TASK predicts that a-Al2O3/a-InGaZn4O7 interface with a nearby oxygen vacancy (within non-crystalline InGaZn4O7, 0.2 Å from interface no. 2) (remark: one site in one model; shallow levels aren't counted; a lower structure may be missing) has a thermodynamically stable charge state with EF at the valence band maximum of amorphous InGaZn4O7 of 2 e and a stable charge state with the Fermi level at the conduction band minimum of a-InGaZn4O7 of 0.00 e.